DFT results

Calculations on CaCeUO6 in No. 156 (ion: O, by: vacancy, directions: 1) with PBEsol (on a learned potential's structures, which DFT didn't relax again where its forces were small, with any size correction from that potential's own relaxations) yield an O vacancy migration barrier of 0.71 eV. Calculations on cubic spinel Zn2GeO4 in Fd-3m (ion: O, by: vacancy, directions: 1) with r2SCAN (on a learned potential's structures, which DFT didn't relax again where its forces were small, with any size correction from that potential's own relaxations) yield an O vacancy migration barrier of 0.96 eV. Calculations on gahnite (ZnAl2O4) (ion: O, by: vacancy, directions: 1) with r2SCAN (on a learned potential's structures, which DFT didn't relax again where its forces were small, with any size correction from that potential's own relaxations) yield an O vacancy migration barrier of 1.44 eV.